Computed values

According to r2SCAN, interstitial O in amorphous In-Ga-Zn oxide (In:Ga:Zn = 4:2:3) (remark: a learned potential made the glass; not checked against measurements; it may sooner change its charge at some sites; a lower hop is often missed; the sites that gave a value needn't be typical) has a standard deviation over sites of the lowest single-hop barrier (charge -2, the spare oxide ion moves on) of 0.32 eV.